crystal	symmetry	system	method	mean outward shift of the defect site's first shell of neighbours [Å]	largest shift of a host atom [Å]
CuAu-I InAlAs2	-	neutral vacancy on the Al sublattice, -2.4% biaxial strain in the (001) plane, 32-atom supercell	GGA-PBEsol	-0.368	0.370
In3AlP2Sb2	R3m	neutral In-on-P antisite (next to 3 Al and 1 In), periodic cell with 32 atoms	GGA-PBEsol	0.096	0.207
Ba2LaNbO6	C2/m	neutral La-on-Ba antisite, 30-atom cell	GGA-PBE	-0.299	0.310
GeSi4	Cm	neutral Ge vacancy (site 2 of 2), 30-atom cell	GGA-PBE	-0.328	0.413
NbWAlC	P-6m2	neutral Nb-on-W antisite, periodic cell with 32 atoms	r²SCAN	0.020	0.064
GeSc4Te7	P-3m1	neutral vacancy on the Te sublattice (site 3 of 4), periodic cell with 36 atoms	GGA-PBE	0.250	0.252
Pb4SnSe5	C2/m	neutral Sn-on-Se antisite (site 2 of 3), periodic cell with 30 atoms	GGA-PBEsol	0.013	0.051
Cd4ZnTe5	Cm	neutral vacancy on the Cd sublattice (site 4 of 4), periodic cell with 30 atoms	r²SCAN	-0.228	0.260